{"compound": "InGaZnO4 with an amorphous structure", "system": "O atom (bonded to 1 In, 1 Ga and 2 Zn; 2.58 Å from the defect) at an O vacancy holding one H (charge -1; as H on metal; the missing O was bonded to 1 In, 1 Ga and 2 Zn; nearest metals Ga at 2.0 Å, In at 2.1 Å, Zn at 2.3 Å, Zn at 2.4 Å and In at 3.6 Å)", "method": "r2SCAN meta-GGA", "remark": "such values missed their lab check; a learned potential made the glass; it may ionize in a larger cell; metals trap two of the electrons, and in HSE06 such forms are almost never as stable as charge +1", "¹⁷O quadrupole coupling constant (C_Q) [MHz]": 2.80, "quadrupole asymmetry parameter η": 0.19}